Calculated properties

compound  symmetry  method  phonon cut-off frequency ν_max [1/cm]  average phonon frequency [1/cm]  ΘD from the first moment of the phonon DOS [K]  largest frequency gap in the phonon band structure [1/cm]  energy of zero-point lattice vibrations [meV per atom]  specific heat at constant volume at 298 K [J/g·K]
monoclinic MnHfO4  P2/c  r2SCAN+U  786  400  767  0  74.3  0.364